| Formula | Symmetry | Method | ΘD (elastic) [K] |
|---|---|---|---|
| Mg3BeS3Se | R3m, No. 160 | PBEsol | 318.6 |